Simulation summary

ωB97X-D3(BJ) run on transition state of the gas-phase protolysis Ir(acac)(CO)2 + HN(CH3)2 → Ir(N(CH3)2)(CO)2 + Hacac, singlet path; Hacac: acetylacetone (enol), acac: acetylacetonate finished: Ir-O distance (breaking bond) = 2.10 Å, Ir-O Mayer bond order (breaking bond) = 0.31, H-N distance (breaking bond) = 2.30 Å, H-N Mayer bond order (breaking bond) = 0.07, Ir-N distance (forming bond) = 2.01 Å, Ir-N Mayer bond order (forming bond) = 0.64
r2SCAN+rVV10//rev-vdW-DF2 run on cobalt silicide CoSi [#198], (110) surface, outer planes as cut: Si/Si/CoSi/Co at depths of 0.0/0.4/1.0/1.6 Å (remark: not checked against measurements) finished: work function = 4.88 eV; vs lab value: CoSi (P213): work function 4.87 eV (polycrystal)
r2SCAN+rVV10 run on amorphous SiO2 with 4.1 × 10¹⁴ Si-CH3 groups/cm², etch step (*O)3Si(CH3) + H2O(g) → (*O)2Si(CH3)(OH) + *OH (H2O breaking the Si-O back bond), Si site, reactant r(Si-O) = 1.61, 1.64, 1.66 Å and r(Si-C) = 1.84 Å, rupture of the 1.66 Å bond, A_cell = 1.45 nm² (remark: this method missed its lab check on barriers; may include the release of crowding strain; one patch of a glass that a learned potential made; one site of one small amorphous model) finished: activation barrier (from the adsorbed state) = 1.55 eV, transition-state energy (relative to the separated reactants) = 1.14 eV, reverse barrier = 2.25 eV
rev-vdW-DF2 run on activated complex for hydrogen diffusion into the (110) face of tungsten, hydrogen coverage 1.8 nm⁻², connecting the most favorable sites on the surface and at most 2.15 Å beneath it finished: vibrational frequency of H in the fixed host (lower of two modes across the path) = 1563 cm⁻¹, vibrational frequency of H in the fixed host (higher of two modes across the path) = 1791 cm⁻¹
scalar-relativistic LDA run on an isolated pair of neutral Zn and Ga atoms, lowest electronic state found, relative to the separate atoms (remark: not checked against measurements) finished: interaction energy (0.6 Å apart) = 803.4 eV, interaction energy (0.7 Å apart) = 465.8 eV, interaction energy (0.8 Å apart) = 279.2 eV, interaction energy (0.9 Å apart) = 168.8 eV, interaction energy (1 Å apart) = 100.1 eV, interaction energy (1.1 Å apart) = 60.91 eV
ωB97M-V/SMD//B3LYP-D4 run on F⁻-induced Si–N scission of Si(OSiH3)2(NH2)-NHSiH3 (SiON cluster model) in water, 3 additional explicit water molecules, 1 M etchant, associative mechanism (remark: this method missed its lab check; ωB97M-V's Si-N barriers are far below those from measured etch rates) finished: gas-phase electronic part of the Gibbs energy barrier at 25 °C = -63.0 kJ/mol, continuum solvation part of the Gibbs energy barrier at 25 °C = 56.7 kJ/mol, zero-point part of the Gibbs energy barrier at 25 °C = 18.3 kJ/mol, thermal enthalpy part of the Gibbs energy barrier at 25 °C = -8.8 kJ/mol, entropic (-TΔS) part of the Gibbs energy barrier at 25 °C = 79.0 kJ/mol
r2SCAN meta-GGA run on indium arsenide InAs [#216], under uniaxial tension along [100], all other stress components relaxed finished: true tensile stress (at 15% tensile strain) = 9.14 GPa, true tensile stress (at 17.5% tensile strain) = 10.7 GPa, true tensile stress (at 20% tensile strain) = 12.1 GPa, true tensile stress (at 22.5% tensile strain) = 13.2 GPa, true tensile stress (at 25% tensile strain) = 14.2 GPa, true tensile stress (at 27.5% tensile strain) = 14.9 GPa
transition-state theory on optB88-vdW//r2SCAN+rVV10 run on amorphous Al2O3 with 7.2 OH per nm², reaction MoOF4 → MoOF3* + F* at a full inhibitor layer of acetic acid (bound by AcOH + OH* → C2H3O2* + H2O; 5.4 per nm²), less one molecule per cell,, 1.11 nm² cell, gas at 10 Pa (remark: not checked against measurements; one patch of a glass that a learned potential made; the reference layer relaxed to a lower form; the slab has a lower form; with estimated vibrations) finished: log10 of the rate constant of the reaction from the adsorbed state in s⁻¹ (400 °C) = 2.2